DFT results

* Ca$_{12}$BiP$_2$Sb$_3$O$_3$ in No. 42: DFT (PBEsol) average nearest-neighbor distance around P (CN = 9) 3.110 Å